ZrSiC2 [P6_3mc] | r2SCAN | hole mass (harmonic mean over directions): 0.705 m_e
PbZrO2Se [P4/mmm] | PBEsol | hole mass (harmonic mean over directions): 0.177 m_e
zeta-Nb2O5 | PBEsol | hole mass (harmonic mean over directions): 4.088 m_e
ordered Ba1.5Sr0.5ZrO4 [Amm2] | r2SCAN (remark: doubtful) | hole mass (harmonic mean over directions): 1.988 m_e
Sc2AlN3 [P-3m1], +1.2% uniaxial strain along [0001] | PBEsol | hole mass (harmonic mean over directions): 0.426 m_e
InSbSe3 [R3m], -0.75% biaxial strain in the (0001) plane | r2SCAN+D3(BJ) | hole mass (harmonic mean over directions): 0.509 m_e | energy relative to the unstrained cell: 0.983 meV/atom | mean in-plane stress, positive in tension: -0.806 GPa
ordered In0.75Ga0.25Se0.75S0.25 [P3m1], +1% biaxial strain in the (0001) plane | GLLB-SC | hole mass (harmonic mean over directions): 0.205 m_e
Pb3ZrTi2O9 [P4mm] | PBE | hole mass (harmonic mean over directions): 0.486 m_e
ordered W0.5Mo0.5S2 [P-6m2], +3% biaxial strain in the (0001) plane | LDA+SOC | hole mass (harmonic mean over directions): 0.573 m_e
MgMnSeTe [Pmm2] | MS2 | hole mass (harmonic mean over directions): 0.840 m_e | largest spin moment on one atom: 4.318 μB
gamma-HMnO2 [P21/c], at 4 GPa | r2SCAN (remark: doubtful) | hole mass (harmonic mean over directions): 2.428 m_e
HfZr2O6 [C2], -1% uniaxial strain along [001] | PBE (remark: doubtful) | hole mass (harmonic mean over directions): 2.154 m_e